Simulation summary

We ran r²SCAN on C15 Pt2Y and found that its crystal density is 14.23 g/cm3, its E_coh is 6.33 eV/atom and its DOS(EF) is 0.45 per eV per atom.
We ran r2SCAN+rVV10, averaged at 300 K on magnesium aluminum telluride (MgAl2Te4) (space group R-3m) and found that its direction-averaged hole mass is 1.72 m₀.
We ran r2SCAN+rVV10 on GaNbF6 (space group R-3) and found that its ΔHf is -2.96 eV/atom.
When sodium tantalum oxide (Na5TaO5) (space group C2/c) is calculated with r²SCAN, the ε∞ (r2SCAN) is 2.76.